Within r2SCAN on r2SCAN+rVV10 geometries, a surface Si atom (bonded to 3 Si, and to Ti of the adsorbate; 0.2 Å above the adsorbate-free surface's top heavy atom) beside the adsorbed product of the step Si-H* + Ti(NMe2)4 → Si-Ti(NMe2)3* + HNMe2 on hydrogen-passivated Si(100)-2×1 surface with a single H on every dimer atom (coverage 0.85 per nm²) (remark: the product may have lower forms) is found to have an initial-state Bader charge of Si (no core hole) of -0.18 e and a final-state partial charge on Si from Bader analysis, including the charge of the core hole of -1.32 e.
Within r2SCAN on r2SCAN+rVV10 geometries, a surface Si atom (bonded to 3 O, and to C of the adsorbate; 1.4 Å below the adsorbate-free surface's top heavy atom) beside reacted InMe3 (split into C2H6In (on O) and CH3 (on Si)) on dried amorphous SiO₂ substrate with exposed, strained silicon sites and 1.4 × 10¹⁴ free OH groups per cm² (coverage 0.69 per nm²) (remark: one small patch, and a learned potential made the glass; the surface is metastable, as it has a lower form; other products may be lower) is found to have an initial-state Bader charge of Si (no core hole) of 3.13 e and a final-state partial charge on Si from Bader analysis, including the charge of the core hole of 3.04 e.